With MACE-MPA-0 (machine-learned potential), we obtain for Dy2RePt3Si4 (space group P-4m2) (remark: without LO-TO splitting) a highest phonon wavenumber at q = 0 (without LO–TO splitting) of 390 cm-1.
With DFT (PBEsol), we obtain for RuCo2NiGe2 (space group P3m1) a V/N of 11.9 Å³ per atom.
With DFT (PBEsol), we obtain for Nb6MoPd (space group Cmmm) (under an applied pressure of 3 GPa) a V/N of 16.6 Å³ per atom.
Calculations on TaPtGe (space group Pnma) with r2SCAN+SOC yield a density of electronic states g(E) within roughly 0.4 eV on either side of the Fermi level of 0.487 states/eV per atom.